Calculated properties

1. α-cristobalite SiO2(101) with 4.9 NH2 per nm², etch step (*O)3Si(NH2) + HF(g) → (*O)3SiF + NH3(g) (HF replacing NH2, with a neighbouring group of the surface as the proton's relay), 1.63 nm² cell: rev-vdW-DF2//r²SCAN+rVV10 (remark: r2SCAN+rVV10 missed its lab check on barriers; the surface is metastable, as it has a lower form) activation barrier (from the adsorbed state) 1.10 eV, transition-state energy (relative to the separated reactants) 0.45 eV, reverse barrier (from the adsorbed products) 1.47 eV